First-principles data

When a surface Ru atom (bonded to H, 6 Al and 4 Ru; 0.1 Å above the adsorbate-free surface's top heavy atom) beside intact adsorbed Pt(MeCp)Me3 on clean (110) surface of RuAl (surface concentration Γ = 1.00 nm⁻²) is calculated with RPBE ΔSCF on r2SCAN+rVV10 geometries (remark: its lab check passed, but had no case like this; partly dissociated, with a bond stretched by over 18%; at best metastable, as a reacted form is lower), the XPS chemical shift of Ru 3d5/2 from the substrate component is -0.14 eV.